Calculated properties

Formula, Symmetry, Case, Theory, Frequency at 50% cumulative lattice thermal conductivity [cm-1], Frequency at 90% cumulative lattice thermal conductivity [cm-1]
NaSr2PuO6, P21/c, at 300 K, r2SCAN, 47, 163